Simulation summary

CuLa<sub>2</sub>S<sub>5</sub>Sb in No. 36 by r2SCAN meta-GGA -> average partial charge on lanthanum by Bader partitioning 1.91 e, average partial charge on copper by Bader partitioning 0.44 e, average partial charge on antimony by Bader partitioning 1.25 e, average partial charge on sulfur by Bader partitioning -1.10 e
BiSi<sub>3</sub>Zr<sub>5</sub> in No. 193 by r2SCAN meta-GGA -> Zr 4d PDOS at E<sub>F</sub> (states/eV/Zr atom) 0.54, Si 3p PDOS at E<sub>F</sub> (states/eV/Si atom) 0.11, Bi 6s PDOS at E<sub>F</sub> (states/eV/Bi atom) 0.012, Bi 6p PDOS at E<sub>F</sub> (states/eV/Bi atom) 0.19
Nb<sub>6</sub>PdTa in No. 200 by r2SCAN meta-GGA -> volume-specific absorption cross-section σ<sub>abs</sub>/V of a small sphere in H₂O (400–700 nm) 12 μm²/μm³, volume-specific absorption cross-section σ<sub>abs</sub>/V of a small sphere in H₂O (700–1350 nm) 3.1 μm²/μm³
CuHfPt<sub>2</sub> in No. 139 by r2SCAN meta-GGA -> CIELAB lightness L* 76, a* 1, CIELAB b* -5, CIELAB chroma C* 5
BaCu2P2 in I4/mmm by r2SCAN meta-GGA -> bulk modulus 72 GPa
C<sub>12</sub>H<sub>18</sub>O<sub>7</sub> in No. 2 by r2SCAN+rVV10 shifted to the HSE06 gap -> refractive index approximately perpendicular to (001) at a wavelength of 589 nm 1.52, real part of the refractive index at 589 nm with the electric field 7° off the a axis 1.55, principal refractive index at 589 nm (4° from b) 1.64
HgPoRb<sub>2</sub> in No. 225 by r2SCAN+rVV10 -> average partial charge on rubidium by Bader partitioning 0.74 e, average partial charge on mercury by Bader partitioning -0.22 e, average partial charge on polonium by Bader partitioning -1.27 e
Ga<sub>4</sub>NbTi<sub>2</sub> in No. 139 by r2SCAN meta-GGA -> mean interband ε″ (800–2500 nm) 27
Hf(SeO<sub>3</sub>)<sub>2</sub> (hafnium selenite) in No. 14 by r2SCAN meta-GGA -> modulus of elasticity in shear 23.2 GPa, modulus of elasticity 58.8 GPa, transverse contraction ratio 0.26, calculated density 5.08 g/cc, incompressibility K 31.5 GPa, Ranganathan–Ostoja-Starzewski anisotropy index 5.6
AlCa<sub>3</sub>N in No. 221 by r2SCAN meta-GGA -> ε<sub>2</sub>^inter(3 eV) 3.5, ε<sub>2</sub>^inter(5 eV) 3.8
AlNi<sub>2</sub>Pt in No. 119 by r2SCAN+SOC -> platinum orbital moment m<sub>orb</sub> for S ∥ c 0.050 μB, Pt orbital magnetic moment (spin quantization axis along a) 0.032 μB
HfHgSe<sub>2</sub> in No. 160 by r2SCAN+rVV10 -> ΔE<sub>f</sub> -1.11 eV per atom
BiBr<sub>4</sub>La<sub>3</sub>O<sub>4</sub> in No. 25 by r2SCAN+rVV10 -> ΔE<sub>hull</sub> 7 meV per atom, cohesive energy 5.54 eV per atom, calculated density 6.60 g/cc, DFT+SOC formation energy -2.784 eV per atom
Rh<sub>4</sub>Sb<sub>2</sub>Sr in No. 136 by r2SCAN meta-GGA -> ρλ along the worst axis 32.8 ×10⁻¹⁶ Ω m²
In2GaTiBr6 in P-1 by r2SCAN+U+rVV10 -> effective mass of electrons at an angle of 15° to the crystallographic b axis 1.4 mₑ, effective electron mass at 20° to the [1−11] direction 2.9 mₑ, CB effective mass m<sub>e</sub>* at 17° from the a* direction 9.5 mₑ
IrRhV<sub>2</sub> in No. 65 by r2SCAN meta-GGA -> average partial charge on vanadium by Bader partitioning 1.14 e, average partial charge on rhodium by Bader partitioning -0.94 e, average partial charge on iridium by Bader partitioning -1.33 e
IrRh<sub>5</sub>Zr<sub>2</sub> in No. 55 by r2SCAN meta-GGA -> wavelength of the reflectance dip 540 nm, reflectance at the dip minimum 44 %
C<sub>2</sub>GaHf<sub>4</sub>Sn in No. 187 by r2SCAN meta-GGA -> avg. Bader vol. (Hf) 13.7 Å³, avg. Bader vol. (Ga) 23.9 Å³, avg. Bader vol. (Sn) 27.2 Å³, avg. Bader vol. (C) 14.1 Å³
CuMnNi<sub>2</sub> in No. 123 by r2SCAN meta-GGA -> saturation magnetisation μ_0M_s 1.23 T, degree of spin polarisation at the Fermi energy -32 %
BiInLa<sub>2</sub>O<sub>7</sub> in No. 74 by r2SCAN shifted to the HSE06 gap -> static refractive index n(0) 2.12, optical permittivity ε<sub>opt</sub> 4.50, index of refraction at 589 nm 2.22, double refraction at long wavelengths 0.068, birefringence at 589 nm 0.079, direct-transition absorption onset at α = 1 × 10⁴ cm⁻¹ 2.71 eV
Na2TmSbS4 in P2/m by r2SCAN meta-GGA -> electron effective mass along b 0.22 mₑ, effective electron mass at 2° to the a direction 0.45 mₑ, electron effective mass at 2° from the normal to the ab plane 2.5 mₑ
IrLa<sub>2</sub>Zn<sub>2</sub> in No. 12 by r2SCAN meta-GGA -> reflectance at 450 nm 47 %, reflectance at 550 nm 46 %, reflectance at 633 nm 59 %, reflectance at 650 nm 60 %
Nd2AlGe6 in C2/m by r2SCAN meta-GGA -> volume 21.2 A^3/atom
La<sub>2</sub>O<sub>6</sub>PuRb<sub>2</sub> in No. 12 by r2SCAN meta-GGA -> net spin moment 0.36 μB/atom